Within rev-vdW-DF2, the elementary step CH₂NHC* + * → CHNHC* + H* on Ni(111) (remark: this method missed its lab check) is found to have an activation energy (Ea) relative to the adsorbed reactant state of 0.72 eV.
Within optB88-vdW//rev-vdW-DF2, the reaction Ni(CH2CHCH2)(Cp)* → Ni(Cp)* + CH2CHCH2* on Al/Ni-terminated NiAl(110) precovered with 12.8 Al per nm² (periodic surface cell of 0.94 square nanometres) (remark: the same calculation in rev-vdW-DF2 missed its lab check on clean surfaces' barriers; DFT didn't follow the whole path) is found to have an activation energy (Ea) relative to the adsorbed reactant state of 0.45 eV and a transition-state energy relative to the gas-phase reactant of -0.42 eV.